Calculated properties

amorphous In-Ga-Zn oxide (In:Ga:Zn = 3:1:2), O atom (neighbours Ga at 1.87 Å (which has 4 O), Zn at 2.19 Å (4 O), In at 2.31 Å (5 O), In at 2.35 Å (5 O); 2.79 Å from the defect) at an O vacancy (charge +2; the missing O was bonded to 3 In and 1 Zn; nearest metals In at 2.4 Å, In at 2.4 Å, In at 2.4 Å, Zn at 2.9 Å and In at 3.2 Å), 1 eV broadening, energy scale calibrated to ZnO's measured peak by r²SCAN with a full core hole (remark: not checked against measurements; a learned potential made the glass) => peak cross-section of the O K-edge absorption (1st of 3 peaks) 1.08 Mb, peak cross-section of the O K-edge absorption (2nd of 3 peaks) 0.49 Mb, peak cross-section of the O K-edge absorption (3rd of 3 peaks) 0.50 Mb
amorphous In-Ga-Zn-O (In:Ga:Zn = 1:3:6), O atom (neighbours Ga at 1.94 Å (which has 4 O), Zn at 2.00 Å (5 O), Zn at 2.03 Å (4 O), In at 2.17 Å (5 O); 2.52 Å from the defect) at an O vacancy (charge +2; the missing O was bonded to 1 In, 1 Ga and 2 Zn; nearest metals Ga at 2.2 Å, Zn at 2.2 Å, Zn at 2.3 Å, In at 2.5 Å and Zn at 2.9 Å), spectral broadening 1 eV, measured ZnO peak used as the energy calibration standard by r²SCAN with a full core hole (remark: not checked against measurements; a learned potential made the glass) => peak cross-section of the O K-edge absorption (1st of 3 peaks) 1.02 Mb, peak cross-section of the O K-edge absorption (2nd of 3 peaks) 1.03 Mb, peak cross-section of the O K-edge absorption (3rd of 3 peaks) 0.41 Mb
amorphous In-Ga-Zn-O (In:Ga:Zn = 4:1:1), O atom (neighbours Zn at 1.91 Å (which has 4 O), In at 2.07 Å (5 O), In at 2.15 Å (4 O); 3.46 Å from the defect) at an O vacancy (charge 0; the missing O was bonded to 3 In and 1 Zn; nearest metals In at 1.9 Å, In at 2.2 Å, Zn at 2.5 Å, In at 2.6 Å and Ga at 3.2 Å), spectral broadening 1 eV, measured ZnO peak used as the energy calibration standard by LAK with a full core hole on r²SCAN geometries (remark: not checked against measurements; a learned potential made the glass) => peak cross-section of the O K-edge absorption (1st of 3 peaks) 0.94 Mb, peak cross-section of the O K-edge absorption (2nd of 3 peaks) 0.81 Mb, peak cross-section of the O K-edge absorption (3rd of 3 peaks) 0.49 Mb
amorphous In-Ga-Zn-O (In:Ga:Zn = 2:1:1), O atom (of a hydroxyl; neighbours Zn at 2.10 Å (which has 4 O), In at 2.21 Å (5 O), In at 2.28 Å (5 O); H at 1.007 Å; 1.01 Å from the defect) at interstitial H (charge +1; as a hydroxyl; nearest metals Ga at 2.5 Å, Zn at 2.6 Å, In at 2.7 Å, Zn at 2.8 Å and In at 3.0 Å), spectral broadening 1 eV, measured ZnO peak used as the energy calibration standard by LAK with a full core hole on r²SCAN geometries (remark: not checked against measurements; a learned potential made the glass; includes a lasting rearrangement of the glass) => peak cross-section of the O K-edge absorption (1st of 3 peaks) 0.86 Mb, peak cross-section of the O K-edge absorption (2nd of 3 peaks) 1.21 Mb, peak cross-section of the O K-edge absorption (3rd of 3 peaks) 0.37 Mb
amorphous In-Ga-Zn-O (In:Ga:Zn = 2:3:1), O atom (neighbours Zn at 1.96 Å (which has 4 O), Zn at 2.02 Å (4 O), In at 2.15 Å (5 O), In at 2.20 Å (5 O)), quenched structure 1, no defects, broadening of 1 eV, energy axis shifted so the ZnO peak matches experiment by LAK with a full core hole on r²SCAN geometries (remark: not checked against measurements; a learned potential made the glass) => peak cross-section of the O K-edge absorption (1st of 3 peaks) 0.88 Mb, peak cross-section of the O K-edge absorption (2nd of 3 peaks) 0.98 Mb, peak cross-section of the O K-edge absorption (3rd of 3 peaks) 0.49 Mb
amorphous In-Ga-Zn-O (In:Ga:Zn = 2:1:3), O atom (neighbours In at 2.14 Å (which has 5 O), In at 2.24 Å (6 O), In at 2.26 Å (5 O), In at 2.30 Å (6 O)), quenched structure 4, no defects, broadening of 1 eV, energy axis shifted so the ZnO peak matches experiment by r²SCAN with a full core hole (remark: not checked against measurements; a learned potential made the glass) => peak cross-section of the O K-edge absorption (1st of 3 peaks) 1.36 Mb, peak cross-section of the O K-edge absorption (2nd of 3 peaks) 0.73 Mb, peak cross-section of the O K-edge absorption (3rd of 3 peaks) 0.43 Mb
non-crystalline In-Ga oxide of metal composition In:Ga = 1:5, O atom (neighbours Ga at 1.89 Å (which has 5 O), Ga at 1.93 Å (5 O), In at 2.05 Å (5 O)), quenched structure 3 without defects, reorganized into a lower-energy form, spectrum broadened by 1 eV, energy scale aligned using the measured ZnO peak by r²SCAN with half a core hole (remark: not checked against measurements; a learned potential made the glass) => peak cross-section of the O K-edge absorption (1st of 3 peaks) 1.04 Mb, peak cross-section of the O K-edge absorption (2nd of 3 peaks) 1.19 Mb, peak cross-section of the O K-edge absorption (3rd of 3 peaks) 0.86 Mb
amorphous In-Ga-Zn oxide (In:Ga:Zn = 1:4:1), O atom (of a hydroxyl; neighbours Ga at 1.86 Å (which has 4 O), Zn at 2.02 Å (5 O); H at 0.969 Å; 0.97 Å from the defect) at interstitial H (charge +1; as a hydroxyl; nearest metals Ga at 2.3 Å, Zn at 2.5 Å, Ga at 2.5 Å, Ga at 2.5 Å and Zn at 2.8 Å), 1 eV broadening, energy scale calibrated to ZnO's measured peak by LAK with a full core hole on r²SCAN geometries (remark: not checked against measurements; a learned potential made the glass) => peak cross-section of the O K-edge absorption (1st of 3 peaks) 1.65 Mb, peak cross-section of the O K-edge absorption (2nd of 3 peaks) 0.73 Mb, peak cross-section of the O K-edge absorption (3rd of 3 peaks) 0.65 Mb